{"compound": "neighboring F–Sr pair in HfO2 with F in fourfold coordination at Δμ(O) = −1.6 eV", "method": "VASP (HSE06 single points, Freysoldt)", "first-electron optical trap depth [eV]": 0.000}
{"compound": "3-fold coordinated fluorine defect in ZrO2 for Δμ(O) = −1.6 eV", "method": "HSE06 hybrid DFT", "first-electron optical trap depth [eV]": 0.000, "Eb [eV]": 0.000}